aminated m-HfO2(001) with 3.8 bridging NH2 and 3.8 bridging OH per nm², etch step *Hf + *OH + HBr(g) → *Hf-Br + H2O(g) (HBr turning OH into H2O), 1.06 nm² surface cell by r²SCAN+rVV10 (remark: not checked against measurements; the surface is metastable, as it has a lower form) → pre-reaction adsorption energy, negative for a bound state -0.33 eV